| crystal | case | method | remark | IR intensity per cell with the field normal to the surface [km/mol] |
|---|---|---|---|---|
| Q³ α-cristobalite SiO2(101) surface (4.9 SiOH nm⁻²) | band of the antisymmetric N-C stretch of CH3 bonded to N (mixed with the rock of CH3 bonded to N; the higher in wavenumber of 2 such; 2 modes per cell) at the reacting site after the step O-Mo(NMe2)3* → O-MoH(NMe2)2* + MeN=CH2 (earlier: Mo(NMe2)4 binds at O-H and loses NMe2 as HNMe2), in-plane cell area of 1.6 nm² | PBEsol | not checked against measurements; the product may have lower forms | 12 |